Calculated properties

- Y3ScIr4 (space group P4/mmm, no. 123): DFT (r2SCAN) modulus of rigidity 53.7 GPa, Young's modulus (Y) 144 GPa, Poisson's ratio ν 0.34, ρ_calc 11.8 g/cm^3, bulk modulus under hydrostatic loading 147 GPa, universal anisotropy 0.29
- Na5V2N5 (space group C2/m, no. 12): DFT (r2SCAN) heat of formation -0.68 eV/atom
- Ba4Ti3O10 (space group I4/mmm, no. 139): r2SCAN with spin–orbit coupling magnitude of the valence-band spin splitting 0.00 meV, linear-in-k valence-band spin-splitting parameter 0.00 eV Å, conduction-band spin splitting 0.00 meV, k-linear conduction-band spin-splitting coefficient 0.00 eV Å
- Sc8CSe3S4 (space group R-3m, no. 166): DFT (r2SCAN) avg. Bader vol. (Sc) 10.8 Å³, avg. Bader vol. (C) 19.9 Å³, avg. Bader vol. (Se) 27.5 Å³, avg. Bader vol. (S) 25.4 Å³
- Sr4RhAg3 (space group Pmm2, no. 25): DFT (r2SCAN) ε″ (interband, 0.5 eV) 45, ε″ (interband, 0.75 eV) 29, ε″ (interband, 1 eV) 21, ε″ (interband, 1.25 eV) 18, ε″ (interband, 1.5 eV) 16, ε″ (interband, 2 eV) 14
- K2SrPa2O7 (space group I4/mmm, no. 139): DFT (r2SCAN) energy spacing of the two uppermost valence bands 0.06 eV
- FrNaSO4 (space group P21/m, no. 11): DFT (r2SCAN) effective mass of electrons 0.46 m_0
- Cs2YCu3F12 (space group C2/m, no. 12): DFT (r2SCAN) mean atomic volume 16.1 Å^3/atom
- alpha-Pb3V2O8 (space group C2): r2SCAN shifted to the HSE06 gap E_onset (direct absorption, α = 1/μm) 4.11 eV, calculated absorption edge offset above E_g 0.03 eV, E_onset (direct absorption, α = 10/μm) 4.37 eV, direct-transition absorption coefficient α(589 nm) 0.00 per μm, ideal PCE at 0.5 μm absorber thickness (direct transitions only) 0.0 %
- CoPdP2O7 (space group C2): r2SCAN+U highest spin moment in any atom-centred sphere 2.58 μ_B
- Ho2Cu2In (space group P4/mbm, no. 127): DFT (r2SCAN) PDOS(E_F) of holmium 5d orbitals per eV per atom of Ho 1.13, PDOS(E_F) of copper 3d orbitals per eV per atom of Cu 0.096, PDOS(E_F) of indium 5s orbitals per eV per atom of In 0.022, PDOS(E_F) of indium 5p orbitals per eV per atom of In 0.53
- Cs2Sc2PaSe6 (space group C2/m, no. 12): r2SCAN+rVV10 shifted to the HSE06 gap long-wavelength index of refraction 2.26, electronic part of the relative permittivity (ε_el) 5.09, n at 589 nm 2.36, birefringence Δn at long wavelengths 0.183, Δn at 589 nm 0.229, E_onset (direct absorption, α = 1/μm) 1.86 eV
- Nb4NiGe (space group P4/mcc, no. 124): DFT (r2SCAN) avg. Bader vol. (Nb) 16.5 Å³, avg. Bader vol. (Ni) 14.6 Å³, avg. Bader vol. (Ge) 17.6 Å³
- PdAgAuBi (space group F-43m, no. 216): DFT (r2SCAN) real part ε_1 of the complex permittivity for 633 nm light 0.99, ε_2 at 633 nm 39
- La2Pd4GaAl (space group P-3m1, no. 164): DFT (r2SCAN) density of states at the Fermi energy 0.50 per eV per atom
- Sc3Ir2Pt (space group P4/mmm, no. 123): DFT (r2SCAN) ω_p 5.42 eV, rms band velocity at the Fermi level 7.22 ×10⁵ m/s, bulk resistivity × electron mean free path 13.0 ×10⁻¹⁶ Ω m², lowest plasma frequency ω_p 4.07 eV, ω_p,max 7.42 eV, electrical resistivity times electron mean free path (ρ·λ) for transport along the best axis 7.66 ×10⁻¹⁶ Ω m²
- IrBr2Cl (space group C2/m, no. 12): r2SCAN with spin–orbit coupling magnitude of the valence-band spin splitting 0.00 meV, linear-in-k valence-band spin-splitting parameter 0.00 eV Å, conduction-band spin splitting 0.00 meV, k-linear conduction-band spin-splitting coefficient 0.00 eV Å
- ThRu4As12 (space group Im-3, no. 204): DFT (r2SCAN) d_NN(Ru–As) 2.44 Å, d_NN(Th–As) 3.23 Å
- Ni12Al3Sn (space group P4/mmm, no. 123): DFT (r2SCAN) calculated band gap with SOC 0.00 eV
- Nb14WAu (space group Cmmm, no. 65): DFT (r2SCAN) per-atom electron population of the occupied Nb(4d) states 4.2, DOS-weighted average of E − E_F over occupied Nb 4d states -1.76 eV, per-atom electron population of the occupied W(5d) states 5.0, DOS-weighted average of E − E_F over occupied W 5d states -1.96 eV, per-atom electron population of the occupied Au(5d) states 9.4, DOS-weighted average of E − E_F over occupied Au 5d states -5.67 eV
- K4NaH5 (space group R-3m, no. 166): r2SCAN shifted to the HSE06 gap long-wavelength index of refraction 1.60, electronic part of the relative permittivity (ε_el) 2.55, n at 589 nm 1.64, birefringence Δn at long wavelengths 0.004, Δn at 589 nm 0.005, Abbe coefficient 18
- MgRh14Ir (space group P4/mmm, no. 123): DFT (r2SCAN) abs. cross section per particle volume (small sphere in water, 400–700 nm) 7.1 μm²/μm³, abs. cross section per particle volume (small sphere in water, 700–1350 nm) 1.5 μm²/μm³
- Sc8C3O3N (space group R-3m, no. 166): DFT (r2SCAN) mean atomic volume 12.7 Å^3/atom
- Sc6NiRh (space group I4/mmm, no. 139): DFT (r2SCAN) ρ × λ (worst axis) 25.2 ×10⁻¹⁶ Ω m², spin polarization P of the electric current 8 %